Benchmark for Cr (I-43m)

Lattice constant a. Calculations give 8.832 Å with PBE. Experiment gives 8.72 Å (γ (A12), electrolytic).

Density. Calculations give 7.269 g/cm³ with PBE. Measurements give 7.507 g/cm³ (γ, α-Mn type, 293 K, X-ray density).